Computed values

Zr3BiTe (space group P21/m); r²SCAN+rVV10; real permittivity ε′ at 633 nm 1.5; absorptive part ε2 of the complex permittivity for 633 nm light 17
La3Pd4As4 (space group #71); r2SCAN; real permittivity ε′ at 633 nm 4.9; absorptive part ε2 of the complex permittivity for 633 nm light 15
TaVCr4 (space group #216); r2SCAN; real permittivity ε′ at 633 nm 7.4; absorptive part ε2 of the complex permittivity for 633 nm light 53
Sr2La4Bi3O2 (space group I4/mmm); r²SCAN+rVV10; real permittivity ε′ at 633 nm 8.0; absorptive part ε2 of the complex permittivity for 633 nm light 4.1
Ti3Nb3Pt2 (space group R32); r2SCAN; real permittivity ε′ at 633 nm -6.8; absorptive part ε2 of the complex permittivity for 633 nm light 38
Hf4InGaP2 (space group #187); r2SCAN; real permittivity ε′ at 633 nm 4.7; absorptive part ε2 of the complex permittivity for 633 nm light 19
Ca4Ge5Si2 (space group P2/m); r2SCAN; real permittivity ε′ at 633 nm 0.27; absorptive part ε2 of the complex permittivity for 633 nm light 19
Au2GeP2 (space group #12); r2SCAN; real permittivity ε′ at 633 nm 8.6; absorptive part ε2 of the complex permittivity for 633 nm light 15
Sc2Pd3Sn (space group #164); r2SCAN; real permittivity ε′ at 633 nm -1.3; absorptive part ε2 of the complex permittivity for 633 nm light 10
Ti2AsSe6 (space group #12); r²SCAN+rVV10; real permittivity ε′ at 633 nm 5.0; absorptive part ε2 of the complex permittivity for 633 nm light 8.6
Ti2IrCu (space group #123); r2SCAN; real permittivity ε′ at 633 nm 3.1; absorptive part ε2 of the complex permittivity for 633 nm light 18
Pd2AlSn (space group #123); r2SCAN; real permittivity ε′ at 633 nm -11; absorptive part ε2 of the complex permittivity for 633 nm light 22
SnSbAs (space group #156); r²SCAN+rVV10; real permittivity ε′ at 633 nm -39; absorptive part ε2 of the complex permittivity for 633 nm light 15
MgIn2Ga (space group #123); r2SCAN; real permittivity ε′ at 633 nm -39; absorptive part ε2 of the complex permittivity for 633 nm light 20
LaMg2PtGe (space group #107); r2SCAN; real permittivity ε′ at 633 nm -6.5; absorptive part ε2 of the complex permittivity for 633 nm light 26
Sr2Pd6SiB (space group #166); r2SCAN; real permittivity ε′ at 633 nm 3.8; absorptive part ε2 of the complex permittivity for 633 nm light 18
RuRh2Pd2 (space group #164); r2SCAN; real permittivity ε′ at 633 nm -31; absorptive part ε2 of the complex permittivity for 633 nm light 28
Ca2Ir3PdGa4 (space group #115); r2SCAN; real permittivity ε′ at 633 nm -6.6; absorptive part ε2 of the complex permittivity for 633 nm light 23
La8GeP3Te4 (space group R-3m); r²SCAN+rVV10; real permittivity ε′ at 633 nm 6.0; absorptive part ε2 of the complex permittivity for 633 nm light 3.4
Y2CoIrAl (space group #44); r2SCAN; real permittivity ε′ at 633 nm 0.55; absorptive part ε2 of the complex permittivity for 633 nm light 19
Sc2WRh9 (space group P4/mmm); r2SCAN; real permittivity ε′ at 633 nm -8.8; absorptive part ε2 of the complex permittivity for 633 nm light 37
Ti4MnRh5 (space group #123); r2SCAN; real permittivity ε′ at 633 nm 5.9; absorptive part ε2 of the complex permittivity for 633 nm light 18
LaRuGa4 (space group #51); r2SCAN; real permittivity ε′ at 633 nm 8.3; absorptive part ε2 of the complex permittivity for 633 nm light 24
YSbOSe2 (space group P4/nmm); r²SCAN+rVV10; real permittivity ε′ at 633 nm -2.5; absorptive part ε2 of the complex permittivity for 633 nm light 6.7
Hf2CuIn (space group P4/mmm); r2SCAN; real permittivity ε′ at 633 nm -3.8; absorptive part ε2 of the complex permittivity for 633 nm light 16
Sc6IrSe2 (space group #189); r2SCAN; real permittivity ε′ at 633 nm -5.5; absorptive part ε2 of the complex permittivity for 633 nm light 16
Ca2Ni6P3 (space group #189); r2SCAN; real permittivity ε′ at 633 nm -4.4; absorptive part ε2 of the complex permittivity for 633 nm light 20
SrIrAl (space group #129); r2SCAN; real permittivity ε′ at 633 nm -0.16; absorptive part ε2 of the complex permittivity for 633 nm light 17
PdPt5Cu4 (space group #123); r2SCAN; real permittivity ε′ at 633 nm -14; absorptive part ε2 of the complex permittivity for 633 nm light 18
Tl4OTe (space group #11); r²SCAN+rVV10; real permittivity ε′ at 633 nm 15; absorptive part ε2 of the complex permittivity for 633 nm light 9.0
Ti4NiPd (space group #123); r2SCAN; real permittivity ε′ at 633 nm -4.7; absorptive part ε2 of the complex permittivity for 633 nm light 25
MgAg3 (space group P63/mmc); r2SCAN; real permittivity ε′ at 633 nm -22; absorptive part ε2 of the complex permittivity for 633 nm light 4.3